Calculated properties

Calculations on GaAl (space group R$\bar{3}$m) with rSCAN yield a density of states within about 0.2 eV of the Fermi energy of 0.391 states/eV per atom and a Fermi velocity averaged over the Fermi surface of 14.68 10⁵ m/s.
With GGA-PBEsol, we obtain for the (0 1 0) face of NbVC (space group P2$_{1}$/m) (d$_{slab}$ = 6.0 Å) a density of states within about 0.2 eV of the Fermi energy of 0.969 states/eV per atom.
With GGA-PBEsol, we obtain for the (0 1 0) face of Ir$_{3}$Pt (space group Pmmn) (d$_{slab}$ = 3.8 Å) a density of states within about 0.2 eV of the Fermi energy of 1.704 states/eV per atom.
Calculations on the (010) surface of CoNiB2 (space group Pmc21) (3.9 Å film) with GGA-PBE yield a density of states within about 0.2 eV of the Fermi energy of 1.008 states/eV per atom.
Calculations on a sheet of TiSnS4 (space group P2/m) (1 layer) with vdW-DF-cx yield a density of states within about 0.2 eV of the Fermi energy of 0.180 states/eV per atom.
With vdW-DF2, we obtain for the (010) surface of C54 TiGe2 (space group Fddd) (6.4 Å film) a density of states within about 0.2 eV of the Fermi energy of 0.544 states/eV per atom.
Calculations on AgCu (space group P4/nmm) with rev-vdW-DF2 yield a density of states within about 0.2 eV of the Fermi energy of 0.281 states/eV per atom and a Fermi velocity averaged over the Fermi surface of 10.89 10⁵ m/s.
With LDA (VWN), we obtain for tetragonal HfH$_{2}$ a density of states within about 0.2 eV of the Fermi energy of 0.169 states/eV per atom.
With rVV10, we obtain for a 2D sheet of 1T-TaS$_{2}$ (space group P$\bar{3}$m1) (1-layer) a density of states within about 0.2 eV of the Fermi energy of 0.558 states/eV per atom.
With r²SCAN+rVV10, we obtain for the (1 0 0) face of CaPd$_{2}$P$_{2}$ (space group I4/mmm) (d$_{slab}$ = 6.2 Å) (remark: doubtful) a density of states within about 0.2 eV of the Fermi energy of 0.364 states/eV per atom.
With r²SCAN+rVV10, we obtain for the (111) surface of L12 Fe3Pd (space group Pm-3m) (4.2 Å film) a density of states within about 0.2 eV of the Fermi energy of 1.074 states/eV per atom, a spin polarisation in the vicinity of the Fermi level of -67.71 % and a largest local spin magnetic moment μ$_{spin}$ of 3.025 μ_B.
With r2SCAN meta-GGA, we obtain for a (001) surface slab of WSi$_{2}$ (thickness ≈ 8 Å, Ge substituted for the outermost Si) a density of states within about 0.2 eV of the Fermi energy of 0.498 states/eV per atom.